Simulation summary

Calculations on MoCl5 adsorbed on a full inhibitor layer of aniline (bound by aniline + OH* → C6H6N* + H2O; 4.9 per nm²) on hydroxylated wurtzite ZnO(0001), with 5.6 bridging OH per nm² (1.44 nm² cell, gas at 10 Pa) with transition-state theory on r²SCAN+rVV10 (remark: not checked against measurements; the adsorbed precursor is ionized, so this holds only at about one per cell; the polar slab has an unscreened field; with estimated vibrations) yield a log10 of the equilibrium fractional coverage by the intact molecule at 400 °C, ignoring reactions of -6.2. Calculations on the reaction [C6H6N]* + GaCl3 → Cl* + [C6H6N]GaCl2 at a full inhibitor layer of aniline (bound by aniline + OH* → C6H6N* + H2O; 4.5 per nm²), less one molecule per cell, on amorphous Al2O3 surface bearing 7.2 OH groups per nm² (1.11 nm² of surface per supercell) with optB88-vdW//r²SCAN+rVV10 (remark: not checked against measurements; from a constrained structure, not a true saddle; one patch of a glass that a learned potential made; the slab has a lower form) yield a transition-state energy relative to the separated reactants of -0.35 eV and an activation energy from the adsorbed state of 0.91 eV. With optB88-vdW//r²SCAN+rVV10, we obtain for the reaction Mo(CO)6 → Mo(CO)5* + CO* at a full inhibitor layer of acetic acid (bound by AcOH → C2H3O2* + ½ H2; 5.6 per nm²) on bare TiN(100) slab (1.78 nm² of surface per supercell) (remark: not checked against measurements) a transition-state energy relative to the separated reactants of 1.05 eV, an activation energy from the adsorbed state of 1.67 eV, an inhibitor-induced shift in transition-state energy (inhibited minus uninhibited surface, each at its best site) of 1.87 eV and a reaction energy with the products still adsorbed, referenced to the separated reactants of 0.80 eV. Calculations on tetrakis(dimethylamido)hafnium adsorbed on a full inhibitor layer of acetone (bound by acetone → C3H5O* + ½ H2; 4.7 per nm²), less one molecule per cell, on bare W(110) (1.48 nm² cell) with r²SCAN+rVV10 (remark: not checked against measurements) yield a ΔE_ads for the molecularly adsorbed state (negative = stable) of -0.95 eV. Calculations on the reaction Ru(dmbd)(CO)3 → Ru(dmbd)(CO)2* + CO (Ru(dmbd)(CO)3 = tricarbonyl(2,3-dimethylbutadiene)ruthenium) on m-HfO2(-111) with surface chlorine in both bridging (6.9 nm⁻²) and terminal (2.3 nm⁻²) positions (supercell area 1.31 nm², p_gas = 10 Pa) with transition-state theory on HSE06-D3(BJ)//r²SCAN+rVV10 (remark: r2SCAN+rVV10 missed its lab check on sticking probabilities; includes the strain of a crowded layer) yield an Arrhenius activation energy for reaction from the adsorbed state (250 °C) of 1.71 eV, a log10 of the first-order rate constant for reaction of the adsorbed species, in s⁻¹, at 250 °C of -2.4, a log10(k_rev/s⁻¹) at 250 °C of 7.9 and a decadic logarithm of the reaction probability per incident molecule at 250 °C of -14.5. Calculations on the reaction [C5H7O2]* + Ru(chd)(CO)3 → [C5H7O2]Ru(chd)(CO)2* + CO (Ru(chd)(CO)3 = tricarbonyl(1,3-cyclohexadiene)ruthenium) at a full inhibitor layer of acetylacetone (enol) (bound by Hacac → C5H7O2* + ½ H2; 2.7 per nm²) on bare Cu(111) (1.48 nm² cell, gas at 10 Pa) with transition-state theory on rev-vdW-DF2//r²SCAN+rVV10 (remark: not checked against measurements; a structure isn't fully relaxed; from a constrained structure, not a true saddle; with estimated vibrations) yield a log10 of the first-order rate constant for reaction of the adsorbed species, in s⁻¹, at 250 °C of -4.7. Calculations on the reaction [C4H7O]* + Ru(tmm)(CO)3 → [C4H7O]Ru(tmm)(CO)2* + CO (Ru(tmm)(CO)3 = tricarbonyl(trimethylenemethane)ruthenium) at a full inhibitor layer of butanal (bound by butanal → C4H7O* + ½ H2; 6.1 per nm²) on bare Co(0001) (1.47 nm² cell) with rev-vdW-DF2//r²SCAN+rVV10 (remark: not checked against measurements; from a constrained structure, not a true saddle) yield a transition-state energy relative to the separated reactants of 6.22 eV and an activation energy from the adsorbed state of 6.54 eV. With r²SCAN+rVV10, we obtain for H2 adsorbed on a full inhibitor layer of methanesulfonic acid (bound by MeSO3H → CH3SO3* + ½ H2; 5.9 per nm²) on Mo(110) (clean surface) (1.54 nm² of surface per supercell) a nearest-neighbour distance from the molecule's H to surface Mo of 1.91 Å, a Δd/d0 of the molecule's most elongated H-H bond upon adsorption of 9 % and a q_Bader of the adsorbed molecule of -0.02 e. Calculations on the reaction N-H* + Ru(dmbd)(CO)3 → N-Ru(CO)3(dmbd·H)* (Ru(dmbd)(CO)3 = tricarbonyl(2,3-dimethylbutadiene)ruthenium) on amorphous Si3N4 with 4.3 F and 4.3 NH per nm² (1.16 nm² cell) with rev-vdW-DF2//r²SCAN+rVV10 (remark: not checked against measurements; its edge-sharing tetrahedra may be unusually reactive; one patch of a glass that a learned potential made; the slab has a lower form) yield a reaction energy with the products still adsorbed, referenced to the separated reactants of -0.02 eV. Calculations on tricarbonyl(trimethylenemethane)ruthenium adsorbed on a full inhibitor layer of FC6H4NH2 (bound by FC6H4NH2 → C6H5NF* + ½ H2; 2.5 per nm²), less one molecule per cell, on Ru(0001) (clean surface) (1.57 nm² of surface per supercell) with transition-state theory on r²SCAN+rVV10 (remark: not checked against measurements; it binds more strongly between the inhibitors; with estimated vibrations) yield a molecular desorption activation energy from the local Arrhenius slope at 250 °C of 0.59 eV, a base-10 logarithm of the Arrhenius A factor for non-dissociative desorption in s⁻¹ at 250 °C of 18.2, a log10(k_des/s⁻¹) for molecular desorption at 150 °C of 11.2 and a log10(k_des/s⁻¹) for molecular desorption at 250 °C of 12.5. Calculations on the reaction [C6H6O3P]* + Ru(tmm)(CO)3 → [C6H6O3P]Ru(tmm)(CO)2* + CO (Ru(tmm)(CO)3 = tricarbonyl(trimethylenemethane)ruthenium) at a full inhibitor layer of phenylphosphonic acid (bound by PhPO3H2 + OH* → PC6H6O3* + H2O; 3.4 per nm²), less one molecule per cell, on amorphous SiO2 with 4.1 OH per nm² (1.45 nm² cell) with HSE06-D3(BJ)//r²SCAN+rVV10 (remark: not checked against measurements; an unconfirmed saddle; one patch of a glass that a learned potential made; the slab has a lower form) yield a transition-state energy relative to the separated reactants of 0.95 eV and an activation energy from the adsorbed state of 1.82 eV. With r²SCAN+rVV10, we obtain for the reaction Si-H* + MoF6 → Si-F* + MoHF5 on Si0.5Ge0.5(100)-(2×1), with one H on each dimer atom (1.22 nm² cell) (remark: one random arrangement of the alloy) a bond distance of the new Si-F bond in the final state of 1.61 Å. Calculations on the reaction O-H* + Hf(NMe2)4 → O-Hf(NMe2)3* + HNMe2 (Hf(NMe2)4 = tetrakis(dimethylamido)hafnium) at a full inhibitor layer of bis(dimethylamino)dimethylsilane (bound by SiMe2(NMe2)2 + H* → SiC4H12N* + C2H7N; 1.9 per nm²), less one molecule per cell, on OH-terminated disordered RuO2 layer on Ru(0001) at 3.8 OH/nm², modelling native ruthenium oxide (supercell area 1.57 nm², p_gas = 10 Pa) with transition-state theory on rev-vdW-DF2//r²SCAN+rVV10 (remark: not checked against measurements; from a constrained structure, not a true saddle; its electronic state is in doubt; one patch of a glass that a learned potential made; the products lie above the transition state; with estimated vibrations) yield a decadic logarithm of the reaction probability per incident molecule at 250 °C of 0.0. Calculations on the reaction Si-H* + Ru(dmbd)(CO)3 → Si-Ru(CO)3(dmbd·H)* (Ru(dmbd)(CO)3 = tricarbonyl(2,3-dimethylbutadiene)ruthenium) on 2×1 reconstruction of Si(100) with one NH2 and one H coadsorbed on each dimer and NH2 at the same end of every dimer in a row (1.18 nm² of surface per supercell) with ωB97M-V//r²SCAN+rVV10 (remark: not checked against measurements) yield a reaction energy with the products still adsorbed, referenced to the separated reactants of -0.28 eV.